Re2Te3S [P-1] / r2SCAN+rVV10 / average Bader volume per Re atom: 15.7 Å3 / average Bader volume per Te atom: 30.0 Å3 / average Bader volume per S atom: 22.5 Å3
La2Rh3Pt [R-3m] / r2SCAN meta-GGA / average Bader volume per La atom: 19.5 Å3 / average Bader volume per Rh atom: 18.2 Å3 / average Bader volume per Pt atom: 20.3 Å3
As1 Cr2 Pd8 [Immm] / r2SCAN meta-GGA / average Bader volume per Cr atom: 11.0 Å3 / average Bader volume per Pd atom: 16.7 Å3 / average Bader volume per As atom: 13.4 Å3
Cu1 Rh1 Y1 [P6̄m2] / r2SCAN meta-GGA / average Bader volume per Y atom: 15.0 Å3 / average Bader volume per Rh atom: 23.9 Å3 / average Bader volume per Cu atom: 16.9 Å3
As1 Cu1 Ge1 Zr1 [P4/nmm] / r2SCAN meta-GGA / average Bader volume per Zr atom: 14.1 Å3 / average Bader volume per Cu atom: 12.3 Å3 / average Bader volume per Ge atom: 19.3 Å3 / average Bader volume per As atom: 20.9 Å3
Cu2 La1 O4 Sb2 Te2 [I4/mmm] / r2SCAN+rVV10 / average Bader volume per La atom: 17.3 Å3 / average Bader volume per Cu atom: 13.7 Å3 / average Bader volume per Sb atom: 19.2 Å3 / average Bader volume per O atom: 13.3 Å3 / average Bader volume per Te atom: 31.2 Å3
Ac2 Au1 O2 [I4/mmm] / r2SCAN meta-GGA / average Bader volume per Au atom: 40.2 Å3 / average Bader volume per Ac atom: 24.1 Å3 / average Bader volume per O atom: 14.7 Å3
F6 H6 O2 U1 [C2/m] / r2SCAN+rVV10 / average Bader volume per U atom: 17.7 Å3 / average Bader volume per O atom: 18.3 Å3 / average Bader volume per H atom: 1.2 Å3 / average Bader volume per F atom: 17.4 Å3
Ag1 Au1 Mg1 [Imm2] / r2SCAN meta-GGA / average Bader volume per Mg atom: 5.8 Å3 / average Bader volume per Ag atom: 21.3 Å3 / average Bader volume per Au atom: 25.6 Å3
LaTcNiSi2 [I-4m2] / r2SCAN meta-GGA / average Bader volume per La atom: 20.5 Å3 / average Bader volume per Tc atom: 19.2 Å3 / average Bader volume per Ni atom: 14.2 Å3 / average Bader volume per Si atom: 16.4 Å3
Ce1 Cs2 Pu1 Se4 [P2/m] / r2SCAN+rVV10 / average Bader volume per Cs atom: 38.4 Å3 / average Bader volume per Ce atom: 21.7 Å3 / average Bader volume per Pu atom: 22.3 Å3 / average Bader volume per Se atom: 38.5 Å3
Ca2 Sb3 Sr3 [P6₃/mcm] / r2SCAN+rVV10 / average Bader volume per Sr atom: 23.2 Å3 / average Bader volume per Ca atom: 16.0 Å3 / average Bader volume per Sb atom: 53.0 Å3